Within evGW0@r²SCAN, FeRu3Ga12 (Amm2) is found to have a calculated band gap of 0.6 eV.

GaNi₂Ta (P4/mmm, No. 123) was studied in r2SCAN, where its resistivity times mean free path, ρλ (in the basal plane) equals 6.105 10⁻¹⁶ Ω m² and its resistivity times mean free path, ρλ (along c) equals 11.88 10⁻¹⁶ Ω m².

Within AM05, VInO₄ (Cmcm, No. 63) (remark: doubtful: it includes the strain energy of another functional's geometry) is found to have a formation energy of -2.1 eV per atom.

Ba2Ag3Ga (Pmm2) was studied in r²SCAN+SOC, where its volume equals 29 Å³ per atom.

Within PET-OMat-S (machine-learned potential), In2Al2PSb3 (Pmm2) is found to have an elastic Debye temperature of 245.7 K.

Ta3Mo5 (Fmmm) was studied in PET-MAD-S 1.6 (machine-learned potential), where its volume equals 16 Å³ per atom.

ZnLi₂SiS₄ (Pmn2₁, No. 31) was studied in HSE06, where its calculated band gap equals 4.1 eV. Experimentally, ZnLi2SiS4 (orthorhombic) has a band gap of 3.9 eV.

Within MACE-MPA-0 (machine-learned potential), Rh₆VW (P-6m2, No. 187) is found to have a bulk modulus of 293 GPa.